At the phonons alone in r2SCAN, at 300 K level, monoclinic YC7 (space group No. 12) (spin-orbit: if heavy) shows a ρph(300 K) of 19.26 μΩ-cm and an electron mean free path λ at room temperature (r2SCAN, with any SOC correction) of 11.2 nm. At the phonons alone in r2SCAN, at 300 K level, cubic FeRuSi2 (space group No. 225) (spin-orbit: if heavy) shows a ρph(300 K) of 6.01 μΩ-cm and an electron mean free path λ at room temperature (r2SCAN, with any SOC correction) of 47.8 nm. At the phonons alone in PBEsol, with the spins held in order, at 300 K level, cubic MnCo3 (space group No. 225) shows a ρph(300 K) of 10.37 μΩ-cm and a phonon-limited electron MFP at room temperature of 19.5 nm. At the the Boltzmann equation for a metal (on r2SCAN's electron-phonon coupling, with PBEsol's spin-orbit correction) level, B19 MoIr (space group Pmma) (spin-orbit: if heavy) shows a ρph(300 K) of 13.72 μΩ-cm, a r2SCAN electron-phonon resistivity at room temperature in the lowest-resistivity direction, including any SOC correction of 12.90 μΩ-cm, a ratio of worst-direction to best-direction resistivity in r2SCAN, after any SOC correction of 1.15, an electron mean free path λ at room temperature (r2SCAN, with any SOC correction) of 6.3 nm, a Drude relaxation time at room temperature (r2SCAN, with any spin-orbit correction) of 8.6 fs and an electrical resistivity of a square nanowire 8 nm wide at room temperature (r2SCAN, with any SOC correction) of 19.5 μΩ-cm.